Crystal & Symmetry & Case & experimental value & Method & Result \\
\hline
Al₃B₃N₃SbP₂ & No. 157 & biaxially strained by +1.5% in the (0001) plane, cell otherwise fixed & - & HSE06 & theoretical Eg^dir 1.229 eV; median optical transition energy E_med 6.670 eV; elastic strain energy 7.110 meV per atom; ⟨σ∥⟩ (tension positive) 6.091 GPa \\
CdTeMoO₆ & No. 113 & uniaxial strain ∥ [110]: +3% & unstrained CdTeMoO6 (tetragonal, P-421m): band gap 3.59 eV & EV93 & theoretical Eg^dir 3.323 eV \\
Mg₅TeSe₄ & No. 71 & +1% equibiaxial strain in (100) & - & r²SCAN & theoretical Eg^dir 1.402 eV \\
Al7N2P2As3 & Cm & - & - & HSE06 & theoretical Eg^dir 1.589 eV; directionally averaged hole effective mass (harmonic mean) 0.398 m_e \\